| formula | space group | method | remark | ΔE (vs. I4̄ phase) [meV/atom] |
|---|---|---|---|---|
| AlPS4 | I222 | r2SCAN+rVV10 | doubtful: it includes the strain energy of another functional's geometry | 6.49 |
| AlAsO₄ (aluminum arsenate) | Cmmm | RPA@r2SCAN | - | -20.63 |
| Cu₂ZnSnS₄ (CZTS) | P4̄2c | PET-OMat-S (machine-learned potential) | - | 0.12 |